compound & space group & system & method & remark & result & measured \\
\hline
pyrochlore Lu$_{2}$Sn$_{2}$O$_{7}$ & - & Sb atom occupying a Sn lattice site & DD-RSH-CAM & - & (+1/-1) defect level above the top of the valence band 4.87 eV; (+1/-1) defect level below the bottom of the conduction band 0.77 eV & - \\
monoclinic InNbO$_{4}$ & C2/m, No. 12 & Ni atom occupying a Nb lattice site, at the allowed chemical potentials that minimize its formation energy & r2SCAN with HSE06 band edges & further charges may be stable & formation energy E$_{f}$ of the defect with charge -3 for a Fermi level at the top of the valence band 11.96 eV & - \\
monoclinic Th$_{3}$Au$_{2}$Si$_{4}$ & C2/m, No. 12 & Au-197 Mossbauer data & DFT (r2SCAN) & - & electric quadrupole splitting at the gold nucleus 0.85 mm/s; V$_{zz}$ at the Au nucleus 7.43 ×10²¹ V/m²; EFG asymmetry parameter η at the Au site 0.69 & - \\
monoclinic Ag$_{2}$SiSe$_{3}$ & P2$_{1}$/c, No. 14 & - & r2SCAN + spin-orbit coupling & The undoped crystal's own electrons and holes change the coefficient by 10 μV/K or more up to 10¹⁸ per cm³ at 900 K, and the second set's often at heavier doping and lower temperature too. Those values hang on the gap, and on giving electrons and holes the same relaxation time. r2SCAN usually makes a gap too narrow. HSE06 gives these bands a gap of 1.68 eV & Seebeck coefficient S of the undoped material at 600 K -782 μV K⁻¹ & - \\
monoclinic Cu$_{2}$Ga$_{2}$Se$_{3}$S & C2, No. 5 & - & GW (G0W0@r2SCAN) & - & calculated band-gap energy 1.54 eV & CuGaS0.5Se1.5 (alloy, I-42d): optical gap = 1.67 eV (absorption) \\
Pd3AuSn2 & P-3m1 & - & DFT (r2SCAN) & - & V$_{zz}$ at the Au nucleus -7.97 ×10²¹ V/m²; EFG asymmetry parameter η at the Au site 0.00; magnitude of the Au quadrupole coupling constant 105 MHz; Au NQR frequency ν$_{NQR}$ (highest line) 52.7 MHz & - \\
C36 TaCo$_{2}$ & - & - & r2SCAN + spin-orbit coupling & - & magnetocrystalline anisotropy coefficient 1.68 MJ/m³; magnetic anisotropy energy (MAE) 0.20 meV per magnetic atom; anisotropy field B$_{a}$ 4.2 T; hardness parameter κ 1.46; theoretical limit of the magnetic energy product (BH)_max 198 kJ/m³ & - \\
WCoNi4 & C2/m & - & r2SCAN + spin-orbit coupling & - & orbital moment μ$_{L}$ of W with magnetisation parallel to [4 0 −3] -0.034 Bohr magnetons; orbital moment μ$_{L}$ of Co with magnetisation parallel to [4 0 −3] 0.092 Bohr magnetons; orbital moment μ$_{L}$ of W for b-axis magnetisation -0.031 Bohr magnetons & - \\
orthorhombic YSc$_{2}$IrO$_{8}$ & Cmmm, No. 65 & - & DFT (r2SCAN) & - & total DOS at the Fermi energy calculated with SOC 0.16 per eV per atom & - \\
Sr5P2 & C2/c & - & r2SCAN+rVV10 & - & net magnetic moment μ 0.00 Bohr magnetons per atom & - \\
rhombohedral Sc$_{4}$IrCu$_{3}$ & R-3m, No. 166 & Ir-193 Mossbauer data & DFT (r2SCAN) & - & electric quadrupole splitting at the iridium nucleus 0.06 mm/s; V$_{zz}$ at the Ir nucleus 0.38 ×10²¹ V/m²; EFG asymmetry parameter η at the Ir site 0.00 & - \\
MnAuGa & Immm & 197Au Mössbauer spectrum & DFT (r2SCAN) & - & electric quadrupole splitting at the gold nucleus 2.47 mm/s; V$_{zz}$ at the Au nucleus 22.8 ×10²¹ V/m²; EFG asymmetry parameter η at the Au site 0.37 & - \\
orthorhombic Zr$_{2}$Fe$_{5}$B$_{4}$ & Fmmm, No. 69 & - & r2SCAN + spin-orbit coupling & - & orbital moment μ$_{L}$ of Zr for b-axis magnetisation -0.016 Bohr magnetons & - \\
Au (001)/RhSi (110) (FeSi structure) & - & - & r2SCAN+rVV10 & - & equilibrium wetting angle θ$_{eq}$ 17 deg & - \\
hexagonal SnVSe$_{2}$ & P-6m2, No. 187 & - & r2SCAN + spin-orbit coupling & - & orbital moment μ$_{L}$ of V with magnetisation parallel to [120] -0.001 Bohr magnetons & - \\
monoclinic NaCu$_{2}$(SeO$_{4}$)$_{2}$(OH)$_{2}$ & C2/m, No. 12 & - & DFT (r2SCAN) & - & valence-band effective DOS at 300 K 7.7e+19 cm^-3; energy separation to the next valence band of the same spin 0.61 eV; energy separation between the spin-up and spin-down valence-band maxima 0.19 eV & - \\
tetragonal LaPtCuSn$_{2}$ & I-4m2, No. 119 & - & DFT (r2SCAN) & - & V$_{zz}$ at the Pt nucleus -4.13 ×10²¹ V/m²; EFG asymmetry parameter η at the Pt site 0.00 & - \\
P-6m2 WN (10-12)/Pm-3m KMgH$_{3}$ (100) & - & - & r2SCAN+rVV10 with HSE06 band edges & this method failed a lab check: a barrier's change between two metals on one substrate & barrier height Φ$_{Bn}$ 1.28 eV; barrier height Φ$_{Bp}$ 2.34 eV & - \\
orthorhombic YOF & Pnma, No. 62 & vacant F site, at the allowed chemical potentials that minimize its formation energy & r2SCAN with HSE06 band edges & further charges may be stable & formation energy E$_{f}$ of the defect with charge 0 for a Fermi level at the top of the valence band 0.73 eV & - \\
tetragonal BaCoNiP$_{2}$ & I-4m2, No. 119 & - & DFT (r2SCAN) & - & Curie-Weiss temperature θ$_{CW}$ 185 K & - \\
monoclinic ZrSi$_{2}$O$_{6}$ & C2/c, No. 15 & Cl atom occupying an O lattice site, Wyckoff site 8f, x = 0.14, y = 0.26, z = 0.21, optimal growth conditions for forming this defect & r2SCAN with HSE06 band edges & further charges may be stable & energy of defect formation with the Fermi level at the gap centre 0.47 eV & - \\
tetragonal BaAuZnGa$_{2}$ & I-4m2, No. 119 & - & DFT (r2SCAN) & - & V$_{zz}$ at the Au nucleus 8.46 ×10²¹ V/m²; EFG asymmetry parameter η at the Au site 0.00 & - \\
CoIrAl2 & P4/mmm & 193Ir Mössbauer spectrum & DFT (r2SCAN) & - & electric quadrupole splitting at the iridium nucleus -0.29 mm/s; V$_{zz}$ at the Ir nucleus -1.91 ×10²¹ V/m²; EFG asymmetry parameter η at the Ir site 0.00 & - \\
tetragonal ordered GaSb$_{0.5}$P$_{0.5}$ & I-42d, No. 122 & Sb interstitial & hybrid DFT (HSE06) & - & (+1/-1) defect level above the top of the valence band 0.78 eV; (+1/-1) defect level below the bottom of the conduction band 0.82 eV & - \\